Simulation summary

When a surface O atom (bonded to H and 2 Al, and to Ga of the adsorbate; donating 2 H bonds to O; 0.2 Å above the adsorbate-free surface's top heavy atom; one of 2 alike) beside reacted Ga2Cl6 (split into 2 × Cl3Ga (on O)) on hydroxylated α-Al2O3(0001) slab carrying 15.3 bridging OH groups per square nanometer of surface (coverage 0.73 per nm²) is calculated with PBEsol ΔSCF on r²SCAN+rVV10 geometries (remark: its lab check passed, but had no case like this; other products may be lower), the O 1s BE (vs. E_vac of the adsorbate-free surface, one-point calibration to experiment) is 536.43 eV and the ΔBE(O 1s) vs. the substrate peak is 2.09 eV.
When an In atom (bonded to 5 O; 2.79 Å from the defect) at interstitial H (charge -1; as H on metal; nearest metals Zn at 1.7 Å, Ga at 1.9 Å, Ga at 2.8 Å, In at 2.8 Å and Zn at 2.9 Å) in In-Ga-Zn oxide (amorphous, 1:3:6 metal atomic ratio) is calculated with r²SCAN (remark: such values missed their lab check, which had only other elements; a learned potential made the glass; usually not the lowest form at this charge), the ¹¹⁵In quadrupolar coupling constant C_Q is -100 MHz and the EFG tensor asymmetry is 0.73.
When one impact of a neutral 5 eV H atom on bare MgO(100) (incident along the normal, aimed at a point 0.1 Å from the highest Mg atom, on a line that passes 0.10 Å from Mg at the top and 0.09 Å from O 2.1 Å below the top, slab at 0 K, depths below the host's highest atom, negative above it) is calculated with r²SCAN molecular dynamics (remark: one trajectory, not a mean), the depth of the incident particle at 0.3 fs is -3.31 Å, the depth of the incident particle at 2.3 fs is -2.68 Å, the depth of the incident particle at 4.3 fs is -2.05 Å, the depth of the incident particle at 6.4 fs is -1.42 Å, the depth of the incident particle at 8.7 fs is -1.02 Å and the depth of the incident particle at 10.3 fs is -1.23 Å.
When gaseous Fe(dmbd) (name: (2,3-dimethylbutadiene)iron) is calculated with binary-encounter-Bethe (BEB) theory on G0W0 levels//ωB97X-D3(BJ) (remark: not checked against measurements), the Maxwellian-averaged ionization rate coefficient at an electron temperature of 2 eV is 1.4e-15 m³/s, the Maxwellian-averaged ionization rate coefficient at an electron temperature of 3 eV is 7.4e-15 m³/s, the Maxwellian-averaged ionization rate coefficient at an electron temperature of 5 eV is 3.6e-14 m³/s and the Maxwellian-averaged ionization rate coefficient at an electron temperature of 10 eV is 1.6e-13 m³/s.
We ran r²SCAN on a single C atom inserted into amorphous Ti42C17N41 (mean over cells) (remark: not checked against measurements; the glass itself settled at a site, which makes this unsure; a most stable site has a host atom moved to another place, and a lower one may have been missed; an unconverged hop may be higher; the glass itself settled at a saddle, which makes this unsure; one hop may have a higher saddle; exchange with the host's own atoms wasn't searched, and may be easier; a learned potential made the glass) and found that its ΔE_ZPE for the activation energy of diffusion is -0.04 eV.
We ran HSE on Zn on La's site in hexagonal La2O3 (P-3m1) (charge +1, spin 1, about Cs symmetry, nucleus: La with 7 O at 2.34 to 2.77 Å, 2.76 Å from the atom with the most spin) (remark: a lower, rearranged state exists; the isotropic part lacks core polarization) and found that its ¹³⁹La isotropic hyperfine coupling constant is -10.9 MHz and its ¹³⁹La dipolar hyperfine term A_dip (A∥ = A_iso + 2A_dip) is 0.84 MHz.
We ran HSE on an Al vacancy near the interface of pseudomorphic Al0.5Ga0.5N on GaN(0001) (1.0 Å into the Al0.5Ga0.5N from interface 2, the N face, (000-1), of GaN against Al0.5Ga0.5N, at a site bonded to 4 N) (remark: one site in one model; a broken-symmetry spin state; this method missed its lab check) and found that its effective electron correlation energy, U_eff, of the defect in charge state 0 is 0.66 eV.
When O diffusion along the coherent interface of W(001) with TiN(001) (matched at 1:1 surface cells, rotated by 0°, TiN strained by 5.9% and 5.9%) is calculated with RPBE (remark: the same calculation in r2SCAN missed its lab check; an idealized interface), the activation enthalpy of diffusion in the [010] direction, including any defect formation enthalpy is 0.36 eV, the activation enthalpy of diffusion in the [-100] direction, including any defect formation enthalpy is 0.36 eV, the minimum activation energy over directions, referenced to bulk diffusion is 0.15 eV and the activation energy in the easiest direction minus the bulk value, plus the segregation energy is -1.30 eV.
We ran LC-ωPBE-D3(BJ)/SMD//B3LYP-D4 on the Si-N bond-breaking reaction in wet etching of silicon nitride (modeled as a Si(NHSiH3)(NH2)2-NHSiH3 cluster) by aqueous HF2⁻ with NH4⁺ (3 further explicit waters, etchant at 1 mol/L, its parts already together, associative path) (remark: this method missed its lab check; the change with temperature is unreliable; probably overstates the barrier, as another protonated group would leave first; ωB97M-V's Si-N barriers are far below those from measured etch rates) and found that its decadic logarithm of the Eyring–Polanyi rate per bond in s⁻¹ at 80 °C with the pre-formed etchant complex at 1 mol dm⁻³ is 5.4.
We ran HSE on a pair made of a Nb atom occupying a Zr lattice site and F in an interstitial position (Nb_{Zr}–F_{i}) in monoclinic zirconium dioxide (No. 14) (charge +1, spin 1/2, about C1 symmetry, nucleus: O with 3 Zr at 2.07 to 2.17 Å and 1 O at 2.25 Å, 2.25 Å from the atom with the most spin) (remark: a lower, rearranged state exists) and found that its isotropic ¹⁷O HFCC is -46.9 MHz, its electron–nuclear dipolar coupling constant T for ¹⁷O (A∥ = A_iso + 2T) is -29.7 MHz, its e²qQ/h for ¹⁷O is -2.37 MHz, its asymmetry parameter of the electric-field-gradient (EFG) tensor is 0.70, its spin-up minus spin-down electron count in the atom's Voronoi cell is 0.175 electrons and its l = 0 projected spin population in the atom's PAW sphere is 0.007 electrons.
We ran PBE0-D3(BJ)//ωB97X-D3(BJ) on the vapor-phase ligand metathesis of WO(CH3)3F with Al(CH3)3 giving WO(CH3)4 and Al(CH3)2F (remark: not checked against measurements; a lower saddle may exist) and found that its enthalpy change at 298 K from the separated reactants to the singlet activated complex of step 2 of 2 is -18.5 kJ mol⁻¹.
We ran harmonic transition-state theory on r²SCAN+rVV10//rev-vdW-DF2 on the reaction Co(iPr-dad)* → Co(CH3CH(CH3)NCHCNCH(CH3)CH3)* + H* on Co/Si-terminated CoSi2(110) (iPr-dad: 1,4-diisopropyl-1,4-diazabutadiene) (remark: the same calculation in rev-vdW-DF2 missed its lab check on barriers; the barrier may be too low, as DFT didn't follow the whole path; the barrier may be far too high, as the path may not begin at the reactant's lowest pose) and found that its log10 of the rate constant of the forward reaction in s⁻¹ at 200 °C is 5.8, its log10 of the rate constant of the forward reaction in s⁻¹ at 300 °C is 7.3, its log10 of the rate constant of the forward reaction in s⁻¹ at 400 °C is 8.3 and its common logarithm of the rate constant of the back reaction in s⁻¹ per site, at 300 °C and unit coverages is 7.4.
We ran LC-ωPBE-D3(BJ)/SMD//B3LYP-D4 on Si-O scission by HF(aq) in SiF3-OGa(OH)2(H2O) (Ga silicate cluster) (3 further explicit waters, etchant at 1 mol/L, associative path) (remark: this method missed its lab check; in ωB97M-V/SMD it lies below a neighboring minimum, so is no barrier from that side; includes the metal's uptake of water; the metal may hold too few waters; forms with a further bridge, which can be much lower, were left out) and found that its Gibbs free energy of the fourth transition state (H transfer) relative to the separated reactants at 25 °C is -28.5 kJ mol⁻¹.
When an O atom (neighbours Zn at 2.07 Å (which has 4 O), In at 2.12 Å (6 O), In at 2.12 Å (6 O), Zn at 2.18 Å (4 O), Zn at 2.40 Å (5 O); 2.4 Å from the defect) at an O vacancy with one H 2.6 Å away (charge -1; as H on metal; the missing O was bonded to 3 In and 1 Zn; the metals nearest to the vacant site are In at 1.8 Å, Zn at 2.3 Å, In at 2.3 Å, In at 2.6 Å and Zn at 2.8 Å) in In-Ga-Zn oxide (amorphous, 2:1:3 metal atomic ratio) is calculated with HSE06 on r²SCAN geometries (remark: such values missed their lab check; a learned potential made the glass; it may ionize in a larger cell; metals trap two of the electrons, and in HSE06 such forms are almost never as stable as charge +1; the sign means little, as η is near 1), the ¹⁷O quadrupolar coupling constant C_Q is 2.62 MHz and the EFG tensor asymmetry is 0.87.
When SiHCl3* → SiCl3* + H* on tetragonal MoSi2(112), Si-terminated, 8.1 CO nm⁻² precoverage (1.24 nm² cell) is calculated with harmonic transition-state theory on RPBE//rev-vdW-DF2 (remark: the surface itself rearranges; the layer rearranges into a lower form than its reference; an adsorbed state may be short-lived; the layer has a lower arrangement that the search missed; counts from the reactant's rearranged layer; the top may be too high, as its layer is in a higher form than the reactant's; may include a further rebuilding of the surface; only an estimate, as no saddle converged; may be too fast, as any rise to the separated fragments isn't counted; the reactant is unbound in this method, so this means little), the log10 of the rate constant of the forward reaction in s⁻¹ at 200 °C is 4.2, the log10 of the rate constant of the forward reaction in s⁻¹ at 300 °C is 5.5 and the log10 of the rate constant of the forward reaction in s⁻¹ at 400 °C is 6.5.
When the band of the Hf-O stretch of OH bonded to two Hf (one mode per cell) at the reacting site before the step O-MoF5* + H2O → O-MoF4(OH)* + HF (earlier: MoF6 binds at O-H and loses F as HF) on hydroxyl-terminated monoclinic HfO2(-111) with 2.3 terminal and 2.3 bridged OH per nm² (1.3 nm² cell) is calculated with GGA-PBEsol (remark: such values missed their lab check in r2SCAN+rVV10; other bonds also changed, which the equation doesn't show; less sure, as it couples to atoms that were held), the harmonic vibrational frequency is 518 cm⁻¹.